Simulation summary

Within rev-vdW-DF2//r2SCAN+rVV10, bis(ethylcyclopentadienyl)ruthenium adsorbed on a full inhibitor layer of (dimethylamino)trimethylsilane (bound by SiMe3(NMe2) + H* → SiC3H9* + C2H7N; 2.5 per nm²) on α-cristobalite SiO2(101) with 4.9 single silanols per nm² (1.63 nm² cell) (remark: not checked against measurements) is found to have an E_ads of the molecule (negative = bound) of -0.55 eV.